DFT results

Within r2SCAN ΔSCF on r2SCAN+rVV10 geometries, a surface Rh atom (bonded to 9 Rh, and to C of the adsorbate; 0.2 Å above the adsorbate-free surface's top heavy atom; one of 2 alike) beside intact adsorbed CoCp(CO)2 on pristine Rh(111) (adsorption density 1.01 nm⁻²) (remark: its lab check passed, but had no case like this; at best metastable, as a reacted form is lower) is found to have a Rh 3d5/2 core-electron binding energy (CEBE) from E_F on a scale anchored to one measured line of 307.34 eV, a Rh 3d5/2 BE shift from the substrate signal of 0.12 eV, an initial-state contribution to the Rh 3d5/2 core-level shift relative to the substrate peak of -0.15 eV and a ΔBE_final(Rh 3d5/2) vs. substrate peak of 0.27 eV.